Computed values

Task: estimate the HSE06 with spin–orbit coupling result for the In0.5Al0.0625Ga0.4375As0.75P0.25/InP0.625As0.375 heterojunction, (110) orientation, at the in-plane lattice constant of InP.
Answer: conduction band step from In0.5Al0.0625Ga0.4375As0.75P0.25 to InP0.625As0.375 0.029 eV, valence band step from InP0.625As0.375 to In0.5Al0.0625Ga0.4375As0.75P0.25 0.077 eV, theoretical band gap of In0.5Al0.0625Ga0.4375As0.75P0.25 0.871 eV and theoretical band gap of InP0.625As0.375 0.977 eV

Task: estimate the a dielectric-dependent hybrid with spin–orbit coupling result for SrTiO3/K0.5Ag0.5Ta0.25Nb0.75O3 on SrTiO3(001) (remark: this method failed a lab check: barrier for electrons).
Answer: conduction band step from SrTiO3 to K0.5Ag0.5Ta0.25Nb0.75O3 -0.533 eV

Q: What does HSE06 with spin–orbit coupling give for GaAs0.875P0.125/Al0.25Ga0.75As on GaAs(001)?
A: The conduction band step from GaAs0.875P0.125 to Al0.25Ga0.75As is 0.111 eV, the valence band step from Al0.25Ga0.75As to GaAs0.875P0.125 is 0.112 eV, the theoretical band gap of GaAs0.875P0.125 is 1.401 eV and the theoretical band gap of Al0.25Ga0.75As is 1.623 eV.

Task: estimate the HSE06 with spin–orbit coupling result for the AlAs0.0625P0.75Sb0.1875/In0.125Al0.875As0.25P0.75 heterojunction, (110) orientation, at the in-plane lattice constant of GaAs.
Answer: conduction band step from AlAs0.0625P0.75Sb0.1875 to In0.125Al0.875As0.25P0.75 0.118 eV, valence band step from In0.125Al0.875As0.25P0.75 to AlAs0.0625P0.75Sb0.1875 0.328 eV, theoretical band gap of AlAs0.0625P0.75Sb0.1875 1.596 eV and theoretical band gap of In0.125Al0.875As0.25P0.75 2.042 eV

Q: What does HSE06 with spin–orbit coupling give for the magnesium sulfide/Zn0.5625Hg0.4375S heterojunction, (110) orientation, at the in-plane lattice constant of GaAs?
A: The conduction band step from MgS to Zn0.5625Hg0.4375S is -1.589 eV, the valence band step from Zn0.5625Hg0.4375S to MgS is -1.250 eV, the theoretical band gap of MgS is 4.532 eV and the theoretical band gap of Zn0.5625Hg0.4375S is 1.693 eV.

Q: What does HSE06 with spin–orbit coupling give for the In0.5625Al0.125Ga0.3125P/Ga0.6875Al0.3125As heterojunction, (001) orientation, at the in-plane lattice constant of GaAs0.8125Sb0.1875?
A: The conduction band step from In0.5625Al0.125Ga0.3125P to Ga0.6875Al0.3125As is 0.012 eV, the valence band step from Ga0.6875Al0.3125As to In0.5625Al0.125Ga0.3125P is -0.386 eV, the theoretical band gap of In0.5625Al0.125Ga0.3125P is 1.886 eV and the theoretical band gap of Ga0.6875Al0.3125As is 1.512 eV.

Task: estimate the HSE06 with spin–orbit coupling result for the Ga0.4375Al0.5625N/Ga0.5625Al0.4375N heterojunction, (0001) orientation, at the in-plane lattice constant of GaN.
Answer: conduction band step from Ga0.4375Al0.5625N to Ga0.5625Al0.4375N -0.165 eV, theoretical band gap of Ga0.4375Al0.5625N 4.217 eV and theoretical band gap of Ga0.5625Al0.4375N 4.003 eV

Task: estimate the HSE06 with spin–orbit coupling result for the In0.375Al0.625As0.9375Sb0.0625/gallium arsenide heterojunction, (001) orientation, at the in-plane lattice constant of GaAs.
Answer: conduction band step from In0.375Al0.625As0.9375Sb0.0625 to GaAs -0.193 eV, valence band step from GaAs to In0.375Al0.625As0.9375Sb0.0625 -0.065 eV, theoretical band gap of In0.375Al0.625As0.9375Sb0.0625 1.562 eV and theoretical band gap of GaAs 1.304 eV

Q: What does HSE06 with spin–orbit coupling give for Mg0.3125Zn0.6875O/Mg0.375Cd0.125Zn0.5O on Mg0.0625Zn0.9375O(0001)?
A: The conduction band step from Mg0.3125Zn0.6875O to Mg0.375Cd0.125Zn0.5O is -0.246 eV, the theoretical band gap of Mg0.3125Zn0.6875O is 3.148 eV and the theoretical band gap of Mg0.375Cd0.125Zn0.5O is 2.979 eV.

Task: estimate the HSE06 with spin–orbit coupling result for the ZnSe0.8125S0.1875/Hg0.5625Zn0.375Mg0.0625S heterojunction, (001) orientation, at the in-plane lattice constant of GaAs.
Answer: conduction band step from ZnSe0.8125S0.1875 to Hg0.5625Zn0.375Mg0.0625S -1.132 eV, valence band step from Hg0.5625Zn0.375Mg0.0625S to ZnSe0.8125S0.1875 0.184 eV, theoretical band gap of ZnSe0.8125S0.1875 2.399 eV and theoretical band gap of Hg0.5625Zn0.375Mg0.0625S 1.450 eV

Task: estimate the HSE06 with spin–orbit coupling result for the Ge0.90625Si0.09375/Ge0.25Si0.75 heterojunction, (001) orientation, at the in-plane lattice constant of Ge0.25Si0.75.
Answer: conduction band step from Ge0.90625Si0.09375 to Ge0.25Si0.75 -0.298 eV, valence band step from Ge0.25Si0.75 to Ge0.90625Si0.09375 0.685 eV, theoretical band gap of Ge0.90625Si0.09375 0.634 eV and theoretical band gap of Ge0.25Si0.75 1.020 eV

Q: What does HSE06 with spin–orbit coupling give for the Al0.6875In0.3125P/GaP0.25As0.75 heterojunction, (001) orientation, at the in-plane lattice constant of GaAs?
A: The conduction band step from Al0.6875In0.3125P to GaP0.25As0.75 is 0.139 eV, the valence band step from GaP0.25As0.75 to Al0.6875In0.3125P is -0.719 eV, the theoretical band gap of Al0.6875In0.3125P is 2.087 eV and the theoretical band gap of GaP0.25As0.75 is 1.506 eV.

Task: estimate the HSE06 with spin–orbit coupling result for the Al0.5Ga0.5As0.8125Sb0.1875/Ga0.8125In0.1875As heterojunction, (110) orientation, at the in-plane lattice constant of GaAs.
Answer: conduction band step from Al0.5Ga0.5As0.8125Sb0.1875 to Ga0.8125In0.1875As -0.365 eV, valence band step from Ga0.8125In0.1875As to Al0.5Ga0.5As0.8125Sb0.1875 -0.046 eV, theoretical band gap of Al0.5Ga0.5As0.8125Sb0.1875 1.468 eV and theoretical band gap of Ga0.8125In0.1875As 1.057 eV

Q: What does a dielectric-dependent hybrid with spin–orbit coupling give for the Na0.5K0.5NbO3/bismuth scandate heterojunction, (001) orientation, at the in-plane lattice constant of KSbO3 (remark: this method failed a lab check: barrier for electrons)?
A: The conduction band step from Na0.5K0.5NbO3 to BiScO3 is 1.232 eV.

Task: estimate the HSE06 with spin–orbit coupling result for the InP0.25As0.75/Ga0.125In0.875As heterojunction, (001) orientation, at the in-plane lattice constant of InP0.25As0.75.
Answer: conduction band step from InP0.25As0.75 to Ga0.125In0.875As -0.117 eV, valence band step from Ga0.125In0.875As to InP0.25As0.75 -0.091 eV, theoretical band gap of InP0.25As0.75 0.544 eV and theoretical band gap of Ga0.125In0.875As 0.335 eV

Q: What does a dielectric-dependent hybrid with spin–orbit coupling give for the Sr0.5Ba0.5ZrO3/strontium hafnate heterojunction, (001) orientation, at the in-plane lattice constant of SrHfO3 (remark: this method failed a lab check: barrier for electrons)?
A: The conduction band step from Sr0.5Ba0.5ZrO3 to SrHfO3 is 0.807 eV.